Compound  Space group  Theory  Rms displacement at 298 K (O, c) [Å]  Rms displacement at 298 K (O, perpendicular to c) [Å]
Pr(HCO2)3  R3m, no. 160  DFT (r2SCAN)  0.104  0.125